Crystal; System; Theory; Remark; A_iso(¹¹⁵In) [MHz]; Smallest-magnitude principal value of the ¹¹⁵In hyperfine tensor [MHz]; ¹¹⁵In A-tensor principal value (middle by absolute value) [MHz]; Principal hyperfine parameter Aii of ¹¹⁵In (largest in magnitude) [MHz]
melt-quenched amorphous InGaZnO4 (quench rate 3 K/ps); "In atom (neighbours O at 2.07, 2.15, 2.16, 2.24 and 2.38 Å; nearest metal Zn at 3.00 Å; 4.3 Å from the defect) at an O vacancy (charge +1; the missing O was bonded to 3 In and 1 Zn; nearest metals In at 2.1 Å, Zn at 2.2 Å, In at 2.6 Å, In at 3.1 Å and In at 3.3 Å)"; HSE06 on r²SCAN geometries; "not checked against measurements; a learned potential made the glass; it may ionize in a larger cell; this method's Ga and In couplings were 30 to 70% too small in two measured radicals; the isotropic part lacks core polarization; this form is never the stable one in HSE06"; 232; 231; 231; 233